## Rb$_2$TlBiCl$_6$ [Fm$\bar{3}$m], with the lattice vectors of Cs$_2$TlBiCl$_6$
DFT-PBEsol results
average nearest-neighbor distance ⟨d$_{NN}$⟩: 2.978 Å
mean bond length between the Rb site and its 12 nearest neighbours: 3.998 Å

## Co$_2$Ni$_3$Si$_{10}$ [R$\bar{3}$m], +1.6% (0001) biaxial strain, out-of-plane dimension fixed
DFT-PBEsol results
average nearest-neighbor distance ⟨d$_{NN}$⟩: 2.303 Å
distance from nickel to the closest atom in its first coordination shell: 2.316 Å
longest Ni bond length in the first coordination shell: 2.412 Å

## BTO [Amm2], under uniaxial strain of +3% in the [010] direction, other dimensions fixed
DFT-PBEsol results
average nearest-neighbor distance ⟨d$_{NN}$⟩: 2.059 Å
distance from oxygen to the closest atom in its first coordination shell: 1.855 Å
longest O bond length in the first coordination shell: 1.991 Å

## TaWMoRu [F$\bar{4}$3m], +3% (001) biaxial strain, out-of-plane dimension fixed
DFT-PBEsol results
average nearest-neighbor distance ⟨d$_{NN}$⟩: 2.771 Å
distance from tantalum to the closest atom in its first coordination shell: 2.771 Å
longest Ta bond length in the first coordination shell: 2.771 Å

## MnTe, sheet
DFT-PBEsol results
average nearest-neighbor distance ⟨d$_{NN}$⟩: 2.533 Å
vertical distance between the top and bottom atoms: 3.511 Å
unit-cell edge length a: 3.652 Å
mean bond length between the Mn site and its 8 nearest neighbours: 2.558 Å

## GeSi$_2$ [Cm], under uniaxial strain of +2% in the [100] direction, other dimensions fixed
DFT-PBEsol results
average nearest-neighbor distance ⟨d$_{NN}$⟩: 2.381 Å
distance from germanium to the closest atom in its first coordination shell: 2.404 Å
longest Ge bond length in the first coordination shell: 2.490 Å

## CuGa$_2$Al$_3$O$_8$ [Cm], under +1.12% shear between [001] and [010]
DFT-PBEsol results
average nearest-neighbor distance ⟨d$_{NN}$⟩: 1.828 Å
distance from gallium to the closest atom in its first coordination shell: 1.802 Å
longest Ga bond length in the first coordination shell: 1.890 Å

## siegenite (CoNi$_2$S$_4$), +2% (100) biaxial strain, out-of-plane dimension fixed
DFT-PBE results
average nearest-neighbor distance ⟨d$_{NN}$⟩: 2.211 Å
distance from cobalt to the closest atom in its first coordination shell: 2.167 Å
longest Co bond length in the first coordination shell: 2.173 Å